First-principles data

Within r2SCAN, the selenium–hydrogen complex (Se(Si)–H(i)) in Si (charge 0, C3v symmetry, atom: the defect's H, with 1 Si as neighbours) (remark: a nearby empty level may soften the modes too much) is found to have an on-site force constant (stiffest axis, with all other atoms held) of 13.6 eV/Å², an on-site force constant (middle axis, with all other atoms held) of 2.35 eV/Å² and an on-site force constant (softest axis, with all other atoms held) of 2.35 eV/Å².